Simulation summary

With r²SCAN+rVV10, we obtain for Sc6As2Se3S in C2, #5 a N(E) within ~0.4 eV of E_F of 0.455 states/eV per atom.
Calculations on a (11-20) film of PdTe (about 10 Å thick) with LDA yield a N(E) within ~0.2 eV of E_F of 0.595 states/eV per atom.
With GGA-PBEsol, we obtain for a (100)-oriented surface of Mn3Fe4 in I4mm, #107 (4.9 Å thin film) (remark: doubtful) a specific surface energy of 3.40 J m-2.
Calculations on Ag(Hg) in HgGaAlTe4 in I-4, #82 (substituted fraction x = 1/5) with HSE yield a computed maximum bandgap in the neighbourhood of the Fermi energy of 1.888 eV and a computed energy separation between the highest filled and lowest empty states of 0.000 eV.